First-principles data

Task: estimate the transition-state theory on ωB97M-V//r2SCAN+rVV10 result for the reaction C3H7Cl2OSi* + H* → C3H8Cl2OSi at a full inhibitor layer of trichloro(propyl)silane (bound by Si(nPr)Cl3 + H* → SiC3H7Cl2* + HCl; 2.5 per nm²) on a-HfO<sub>2</sub> (6.7 OH/nm²) (1.19 nm² periodic slab model) (remark: r2SCAN+rVV10 missed its lab check on layers' densities and losses; one patch of a glass that a learned potential made).
Answer: forward activation energy from the Arrhenius equation at 250 °C 1.13 eV, 250 °C rate constant in the forward direction, as log10(k/s⁻¹) 1.7, common logarithm of the rate coefficient for the reverse process (per second) at 250 °C 12.5, Arrhenius activation energy for desorption of the gaseous product at 250 °C 1.57 eV and 250 °C desorption rate constant of the gaseous product, as log10(k/s⁻¹) 3.8

Q: What does transition-state theory on rev-vdW-DF2//r2SCAN+rVV10 give for the reaction C3H7Cl2OSi* + H* → C3H8Cl2OSi at a full inhibitor layer of trichloro(propyl)silane (bound by Si(nPr)Cl3 + H* → SiC3H7Cl2* + HCl; 2.7 per nm²) on a-Al<sub>2</sub>O<sub>3</sub> (7.2 OH/nm²) (1.11 nm² periodic slab model) (remark: r2SCAN+rVV10 missed its lab check on layers' densities and losses; one patch of a glass that a learned potential made; the slab has a lower form)?
A: The forward activation energy from the Arrhenius equation at 250 °C is 0.58 eV, the 250 °C rate constant in the forward direction, as log10(k/s⁻¹) is 6.8, the common logarithm of the rate coefficient for the reverse process (per second) at 250 °C is 12.8, the Arrhenius activation energy for desorption of the gaseous product at 250 °C is 0.82 eV and the 250 °C desorption rate constant of the gaseous product, as log10(k/s⁻¹) is 10.5.

Task: estimate the transition-state theory on optB88-vdW//r2SCAN+rVV10 result for the reaction C5H9O2* + H* → tBuCOOH at a full inhibitor layer of pivalic acid (bound by tBuCOOH + OH* → C5H9O2* + H2O; 2.8 per nm²) on a-SiO<sub>2</sub> (4.1 OH/nm²) (1.45 nm² periodic slab model) (remark: r2SCAN+rVV10 missed its lab check on layers' densities and losses; an approximate top, which may be no true saddle; an unconfirmed saddle; one patch of a glass that a learned potential made; the saddle covers only part of the step; the slab has a lower form; with estimated vibrations).
Answer: forward activation energy from the Arrhenius equation at 250 °C 1.07 eV, 250 °C rate constant in the forward direction, as log10(k/s⁻¹) 2.9 and common logarithm of the rate coefficient for the reverse process (per second) at 250 °C 11.3

Q: What does transition-state theory on HSE06-D3(BJ)//r2SCAN+rVV10 give for the reaction C6H6N* + H* → aniline at a full inhibitor layer of aniline (bound by aniline + OH* → C6H6N* + H2O; 2.7 per nm²) on amorphous TiO2 with 4.1 OH per nm² (1.46 nm² cell) (remark: r2SCAN+rVV10 missed its lab check on layers' densities and losses; one patch of a glass that a learned potential made)?
A: The forward activation energy from the Arrhenius equation at 250 °C is 0.51 eV, the 250 °C rate constant in the forward direction, as log10(k/s⁻¹) is 7.7, the common logarithm of the rate coefficient for the reverse process (per second) at 250 °C is 5.4, the Arrhenius activation energy for desorption of the gaseous product at 250 °C is 1.49 eV and the 250 °C desorption rate constant of the gaseous product, as log10(k/s⁻¹) is 3.8.